1. InSbF₆ in No. 12: PBEsol (remark: doubtful) hole effective mass (harmonic mean over directions) 1.203 m_0
2. Cs₃Rb₂CuBiSb in No. 160: BEEF-vdW (remark: doubtful) hole effective mass (harmonic mean over directions) 1.196 m_0
3. RbCrTe2O8 in P-3: r2SCAN (remark: doubtful) hole effective mass (harmonic mean over directions) 8.499 m_0
4. ordered Si₀.₅Ge₀.₅O₂ in No. 82, under +3.6% shear between [100] and [001]: GLLB-SC (remark: doubtful) hole effective mass (harmonic mean over directions) 7.619 m_0
5. AlGa₂N₂P in No. 44: r2SCAN hole effective mass (harmonic mean over directions) 0.440 m_0
6. Ag2C2N2SeS in Pm: HLE16 hole effective mass (harmonic mean over directions) 0.963 m_0
7. PbMg₂SeTe₂ in No. 8: PBEsol hole effective mass (harmonic mean over directions) 0.605 m_0
8. chalcopyrite copper aluminum sulfide in No. 122, under +6.75% shear between [100] and [001]: PBEsol+D3(BJ) hole effective mass (harmonic mean over directions) 0.748 m_0; vs measured: unstrained CuAlS2 (I-42d): hole mass 1.1 m_e (single crystal, heavy holes, topmost valence band V1, from exciton translation mass 1.0-1.3, exciton reflectivity analysis)
9. Zn₂Ti₂SnO₈ in No. 12: r2SCAN+rVV10 hole effective mass (harmonic mean over directions) 1.648 m_0
10. YCuSTe in No. 14, under +2.25% shear between [010] and [100]: PBEsol hole effective mass (harmonic mean over directions) 0.419 m_0, E_strain 1.297 meV/atom, shearing stress (τ) 0.890 GPa
11. Pb₃P₂Se₆ in No. 147, +2% uniaxial deformation along [11̄00], cell otherwise fixed: PBEsol hole effective mass (harmonic mean over directions) 0.274 m_0, E_strain 1.628 meV/atom, uniaxial tensile stress (negative in compression) 0.980 GPa
12. CH₄N₂Se in No. 26, at the lattice parameters of CH₄N₂S: TASK (remark: doubtful: a control may not isolate what it is meant to, or may not be quite as described) hole effective mass (harmonic mean over directions) 1.091 m_0
13. Ge₂H₆O₂S in No. 63, -2.25% [010] uniaxial strain: PBEsol+D3(BJ) (remark: doubtful) hole effective mass (harmonic mean over directions) 1.443 m_0
14. ordered GaOCl₀.₅Br₀.₅ in No. 25: vdW-DF-C09 hole effective mass (harmonic mean over directions) 1.284 m_0
15. PbHfS₃ in No. 161, -1.6% isotropic strain within the (0001) plane: GLLB-SC hole effective mass (harmonic mean over directions) 0.724 m_0
16. cubic calcium metasilicate perovskite in No. 221, -2.25% isotropic strain within the (001) plane: TPSS (remark: doubtful) hole effective mass (harmonic mean over directions) 0.892 m_0